Simulation summary

## nickel adatom on silver (100)
r²SCAN+rVV10 results
shortest adatom–Ag bond length at the global-minimum site: 2.53 Å
vertical adatom height in the most favourable adsorption site, referenced to the clean surface's outermost atom: 1.40 Å
Bader charge at the preferred adsorption site: 0.11 e
absolute value of the Hirshfeld-projected spin moment on the adatom, most stable site: 1.02 Bohr magnetons